{"formula": "BaLa4Y4", "sg": "I4/mmm", "case": "on the lattice of BaEu4Y4", "xc": "r2SCAN", "C33 [GPa]": 30.79, "C44 [GPa]": 23.53, "Poisson's ratio (Hill)": 0.280, "longitudinal sound velocity vl (polycrystalline) [km/s]": 2.750, "isotropic aggregate VS [km/s]": 1.520, "Debye temperature ΘD from the average sound velocity [K]": 148.9}
{"formula": "Ba4AsTe2Br", "sg": "I4/mmm", "case": "on the lattice of Ba4SbTe2Br", "xc": "r2SCAN", "C33 [GPa]": 48.39, "C44 [GPa]": 12.00, "Poisson's ratio (Hill)": 0.234, "longitudinal sound velocity vl (polycrystalline) [km/s]": 3.146, "isotropic aggregate VS [km/s]": 1.853, "Debye temperature ΘD from the average sound velocity [K]": 174.1}